Task: estimate the PBEsol result for adsorbed atomic Cl on the (110) surface of W (Im3̄m) (surface: vicinal (5 4 1̄), unreconstructed, step direction: [11̄1], terrace width: 11.6 Å, coverage: 1 Cl per 8.2 Å of step, site: terrace center, W neighbors: 2 (terrace)) (remark: not checked against measurements; on a coarse k-mesh; may be a saddle).
Answer: E − E(most stable mid-terrace site) 0.20 eV